{"compound": "clean Mo(110) surface", "system": "reaction MoCl5 → MoCl4* + Cl* at a full inhibitor layer of isopropanol (bound by iPrOH → C3H7O* + ½ H2; 3.9 per nm²), 1.54 nm² cell", "method": "r2SCAN+rVV10", "remark": "other bonds change too; the inhibitors move aside, over an unknown barrier", "Bader charge of the reacting Cl atom at the transition state [e]": -0.64}
{"compound": "Nb(110) with 4.9 Cl per nm² on its terrace", "system": "etch step *NbCl3 + *Cl → NbCl4(g) (the Nb is an adatom, and takes Cl from the terrace), 1.23 nm² cell", "method": "r2SCAN+rVV10", "Bader charge of the reacting Cl atom at the transition state [e]": -0.72}